DFT results

- Sn2Rh3Y in P6/mmm: r²SCAN ε_2 at 0.5 eV excluding the intraband (Drude) term 34, ε_2 at 0.75 eV excluding the intraband (Drude) term 35, ε_2 at 1 eV excluding the intraband (Drude) term 38, ε_2 at 1.25 eV excluding the intraband (Drude) term 25, ε_2 at 1.5 eV excluding the intraband (Drude) term 22, ε_2 at 2 eV excluding the intraband (Drude) term 11
- Hf2GaSi in P21/m: r²SCAN ε_2 at 0.5 eV excluding the intraband (Drude) term 24, ε_2 at 0.75 eV excluding the intraband (Drude) term 21, ε_2 at 1 eV excluding the intraband (Drude) term 21, ε_2 at 1.25 eV excluding the intraband (Drude) term 20, ε_2 at 1.5 eV excluding the intraband (Drude) term 18, ε_2 at 2 eV excluding the intraband (Drude) term 18
- Al2Zn5Au5 in R-3m: r²SCAN ε_2 at 3 eV excluding the intraband (Drude) term 8.7, ε_2 at 5 eV excluding the intraband (Drude) term 3.6
- AlNi3Ta2 in P63/mmc: r²SCAN ε_2 at 3 eV excluding the intraband (Drude) term 14, ε_2 at 5 eV excluding the intraband (Drude) term 8.3